Computed values

[transition-state theory on r2SCAN+rVV10] SiO2 (amorphous), one CH4 molecule (remark: not checked against measurements; a learned potential made the glass; uncertain by an order of magnitude or more; a real film may be far more permeable): log10 of the permeability in mol/(m s Pa) (dilute gas, 25 °C, median over 5 cells) = -41.5, log10 of the permeability in mol/(m s Pa) (dilute gas, 200 °C, median over 5 cells) = -31.8, log10 of the permeability in mol/(m s Pa) (dilute gas, 400 °C, median over 5 cells) = -26.8, log10 of the permeability in mol/(m s Pa) (dilute gas, 900 °C, median over 5 cells) = -21.6
[transition-state theory on rev-vdW-DF2 on r2SCAN+rVV10 geometries] Si27C18O45H54 supercell representing low-k OSG (SiCOH) with 2 terminal methyls per 3 Si, one H2 molecule (remark: not checked against measurements; the glass is a bond-switching model; uncertain by an order of magnitude or more; a real film may be far more permeable; in some cells the top is approximate, as no saddle converged): log10 of the permeability in mol/(m s Pa) (dilute gas, 25 °C, median over 5 cells) = -14.8, log10 of the permeability in mol/(m s Pa) (dilute gas, 200 °C, median over 5 cells) = -13.9, log10 of the permeability in mol/(m s Pa) (dilute gas, 400 °C, median over 5 cells) = -13.4